DFT results

| crystal | symmetry | method | result |
|---|---|---|---|
| CaSeO4 | P6222 | PW91 | calculated minimum direct energy gap 3.916 eV |
| monoclinic NbW3S4Se4 | Pm | GFN1-xTB (tight binding) | lowest optical-branch frequency at the BZ center (negative for an imaginary mode) 19.37 cm-1 |